[ωB97M-V/SMD//B3LYP-D4] SiO2 model cluster Si(OH)3-OSi(OH)3 at the third transition state of its silicon–oxygen bond cleavage by HF in aqueous medium, 3 further explicit waters, etchant at 1 mol/L, associative path; at this point: Si-O breaks: Si-O Wiberg bond order (bond to the leaving group) = 0.21, intrinsic atomic orbital charge on the central Si = 1.97 e, intrinsic atomic orbital charge on the leaving O = -0.89 e
[ωB97M-V/SMD//B3LYP-D4] second intermediate in the aqueous cleavage of the Si-O bond of Si(OH)3-OH by H2O2 (keeping its O-O bond), 3 further explicit waters, etchant at 1 mol/L, associative path; at this point: adduct: Si-O Wiberg bond order (bond to the leaving group) = 0.71, intrinsic atomic orbital charge on the central Si = 1.88 e, intrinsic atomic orbital charge on the leaving O = -0.92 e
[ωB97M-V/SMD//B3LYP-D4] first transition state in the aqueous cleavage of the Si-O bond of Si(OH)2-O in the ring Si(OH)2O(Si(OH)2O)2 (a cluster model of strained SiO2) by HF2⁻, 3 further explicit waters, etchant at 1 mol/L, associative path; at this point: Si-F forms: Si-O Wiberg bond order (bond to the leaving group) = 0.65, intrinsic atomic orbital charge on the central Si = 1.92 e, intrinsic atomic orbital charge on the leaving O = -1.03 e, Si-F Wiberg bond order (forming bond) = 0.18
[ωB97M-V/SMD//B3LYP-D4] third transition state in the aqueous cleavage of the Si-O bond of SiF3-OSi(NH2)3 (a cluster model of silicon oxynitride) by acid hydrolysis with H3O⁺, 3 further explicit waters, etchant at 1 mol/L, associative path; at this point: H transfer: Si-O Wiberg bond order (bond to the leaving group) = 0.40, intrinsic atomic orbital charge on the central Si = 2.02 e, intrinsic atomic orbital charge on the leaving O = -0.90 e
[ωB97M-V/SMD//B3LYP-D4] first intermediate in the aqueous cleavage of the Si-O bond of SiF3-OSi(OH)3 (a cluster model of SiO2) by two HF, 3 further explicit waters, etchant at 1 mol/L, its parts already together, associative path; at this point: adduct: Si-O Wiberg bond order (bond to the leaving group) = 0.67, intrinsic atomic orbital charge on the central Si = 2.06 e, intrinsic atomic orbital charge on the leaving O = -1.03 e
[ωB97M-V/SMD//B3LYP-D4] first transition state in the aqueous cleavage of the Si-O bond of Si(OSi(OH)3)2(OH)-OSi(OH)3 (a cluster model of SiO2) by HF2⁻, 3 further explicit waters, etchant at 1 mol/L, associative path; at this point: Si-F forms and H transfer: Si-O Wiberg bond order (bond to the leaving group) = 0.69, intrinsic atomic orbital charge on the central Si = 1.92 e, intrinsic atomic orbital charge on the leaving O = -1.02 e, Si-F Wiberg bond order (forming bond) = 0.23
[ωB97M-V/SMD//B3LYP-D4] the second transition state in the aqueous cleavage of the Si-O bond of Si(OH)3-OH by HCl, 3 further explicit waters, etchant at 1 mol/L, its parts already together, associative path; at this point: Si-O breaks: Si-O Wiberg bond order (bond to the leaving group) = 0.23, intrinsic atomic orbital charge on the central Si = 1.76 e, intrinsic atomic orbital charge on the leaving O = -0.73 e
[ωB97M-V/SMD//B3LYP-D4] third intermediate in the aqueous cleavage of the Si-O bond of Si(OSiH3)F2-OSiH3 (a cluster model of SiO2) by NH2OH (by its O), 3 further explicit waters, etchant at 1 mol/L, associative path; at this point: adduct: Si-O Wiberg bond order (bond to the leaving group) = 0.56, intrinsic atomic orbital charge on the central Si = 1.89 e, intrinsic atomic orbital charge on the leaving O = -1.02 e
[ωB97M-V/SMD//B3LYP-D4] the second transition state in the aqueous cleavage of the Si-O bond of Si(OSiH3)2(OH)-OSiH3 (a cluster model of SiO2) by water (helped by NH4⁺), 3 further explicit waters, etchant at 1 mol/L, associative path; at this point: H transfer: Si-O Wiberg bond order (bond to the leaving group) = 0.42, intrinsic atomic orbital charge on the central Si = 1.86 e, intrinsic atomic orbital charge on the leaving O = -0.91 e
[ωB97M-V/SMD//B3LYP-D4] third transition state in the aqueous cleavage of the Si-O bond of Si(OH)F2-OSi(OH)3 (a cluster model of SiO2) by HF2⁻ with NH4⁺, 3 further explicit waters, etchant at 1 mol/L, its parts already together, associative path; at this point: H transfer: Si-O Wiberg bond order (bond to the leaving group) = 0.41, intrinsic atomic orbital charge on the central Si = 1.96 e, intrinsic atomic orbital charge on the leaving O = -0.91 e
[ωB97M-V/SMD//B3LYP-D4] fifth transition state in the aqueous cleavage of the Si-O bond of Si(OH)3-OSn(OH)3 (a cluster model of a silicate of Sn) by H3PO4, 3 further explicit waters, etchant at 1 mol/L, associative path; at this point: Si-O breaks: Si-O Wiberg bond order (bond to the leaving group) = 0.23, intrinsic atomic orbital charge on the central Si = 1.90 e, intrinsic atomic orbital charge on the leaving O = -0.86 e
[ωB97M-V/SMD//B3LYP-D4] first transition state for H3PO4-assisted hydrolysis of the Si–O bond in Si(OH)2F-OSiH3 (SiO2 cluster model) in aqueous solution, 3 further explicit waters, etchant at 1 mol/L, associative path; at this point: Si-O forms: Si-O Wiberg bond order (bond to the leaving group) = 0.73, intrinsic atomic orbital charge on the central Si = 1.95 e, intrinsic atomic orbital charge on the leaving O = -1.01 e, Si-O Wiberg bond order (forming bond) = 0.21